{"formula": "c-BN", "case": "C–vacancy complex (C_B–Va_B), charge 0, spin 1, about Cs symmetry", "xc": "hybrid DFT (HSE06)", "summed spin population Σρ(B) [electrons]": -0.03, "summed spin population Σρ(C) [electrons]": 0.00, "summed spin population Σρ(N) [electrons]": 2.03}